Task: estimate the HSE06 on r2SCAN geometries result for an H atom (of a hydroxyl; nearest O at 0.984 and 1.74 Å; its O has Zn at 1.99 Å (which has 5 O), Zn at 2.00 Å (4 O), In at 2.24 Å (7 O)) at interstitial H (charge -1; as a hydroxyl; nearest metals Ga at 2.4 Å, Zn at 2.5 Å, Zn at 2.6 Å, In at 2.7 Å and In at 2.8 Å) in amorphous InGaZnO4 (cooled at 3 K/ps) (remark: such values missed their lab check, which had only other elements; a learned potential made the glass; metals trap two of the electrons, and in HSE06 such forms are almost never as stable as charge +1; includes a lasting rearrangement of the glass).
Answer: quadrupole coupling C_Q of ²H 0.227 MHz and field-gradient asymmetry η 0.03